vdW-DF-cx run on HOF in P2_12_12_1, no. 19 (remark: doubtful: it relaxed to a cell whose proportions differ from the given one's by over 8%; without LO-TO splitting) finished: maximum zone-center phonon frequency (no LO-TO splitting) = 2833 cm⁻¹
r²SCAN+rVV10 run on MAX-phase GaMo2C finished: calculated energy gap = 0.0 eV [observed: band gap 0 eV (MAX phase, a metal, no gap)]
SCAN+rVV10 run on ZrHf2SeTe5 in P3m1, no. 156 finished: N(E) within ~0.2 eV of EF = 0.197 states/eV per atom
revTPSS run on Co2ZnMnSe4 in P-42m, no. 111 (remark: doubtful: it includes the strain energy of another functional's geometry) finished: E_f = -0.1 eV atom⁻¹
DFT-PBEsol run on Li2KF3 in I4/mmm, no. 139 finished: calculated direct band gap = 7.194 eV
DFT-PBEsol run on MoTi2In in P4/mmm, no. 123 finished: direction-averaged ρλ = 13.01 10⁻¹⁶ Ω m², in-plane ρλ product = 12.79 10⁻¹⁶ Ω m², bulk resistivity × MFP, c direction = 13.47 10⁻¹⁶ Ω m², Voigt-Reuss-Hill Poisson ratio ν_VRH = 0.314, longitudinal sound speed in the polycrystalline material = 5.393 km/s, transverse wave speed cT in a polycrystalline solid = 2.809 km/s
DFT-PBEsol run on Ti2MoNi in P4/mmm finished: elastic stiffness coefficient c13 = 112.9 GPa, elastic stiffness coefficient c33 = 285.6 GPa, elastic stiffness coefficient c44 = 40.20 GPa, directionally averaged bare plasma frequency = 4.509 eV, ab-plane unscreened plasma frequency = 4.756 eV, bare c-axis plasma frequency ωp,c = 3.969 eV
PET-MAD-S 1.6 (machine-learned potential) run on Zn3SnSSe3 in Pmm2, no. 25 finished: minimum optical phonon frequency ω_min at the Γ point (imaginary modes negative) = -61.00 cm⁻¹